DFT (r2SCAN) run on Ga4Al3N3P4 (Cm) finished: lattice constant a = 6.139 Å, lattice constant b = 3.545 Å, lattice constant c = 20.59 Å
r2SCAN+rVV10 run on trigonal ZrSn3S6Se2 (P3m1, no. 156), As substituting for S (site 4 of 6), on 1 of 18 sublattice sites finished: substitution energy = 2.16 eV
r2SCAN+SOC run on AgZnGaSe3 (Cm), (010) surface, 10.0 Å film finished: electron affinity = 4.05 eV
DFT (r2SCAN) run on NbRhPtZn (I-4m2), neutral Zn-on-Pt antisite, 32-atom cell finished: mean outward shift of the defect site's first shell of neighbours = -0.011 Å, largest shift of a host atom = 0.057 Å
DFT (PBEsol) run on cubic chromium manganese ruthenium arsenide (CrMnRuAs) (F-43m, no. 216), (110) surface plane, thickness t = 8.3 Å (remark: doubtful) finished: density of states within about 0.2 eV of the Fermi level = 0.885 states/eV per atom, spin polarisation near the Fermi level = 32.61 %, largest spin moment on one atom = 3.217 μB
hybrid DFT (HSE06) run on triclinic Ba3Pt3Ga intermetallic (P-1, no. 2), La substituting for Ba (next to 2 Ga and 6 Pt), on 1 of 12 sublattice sites finished: density of states within about 0.4 eV of the Fermi level = 0.391 states/eV per atom
PET-OMat-S+D3(BJ) (machine-learned potential) run on CdI2-type SiS2 (P-3m1), Ru substituting for Si, 1 in 9 finished: substitution energy = 1.28 eV
hybrid DFT (HSE06) run on tetragonal vanadium tungsten silicide (VW2Si6) (I4/mmm, no. 139), (110) surface plane, thickness t = 4.5 Å finished: density of states within about 0.2 eV of the Fermi level = 0.407 states/eV per atom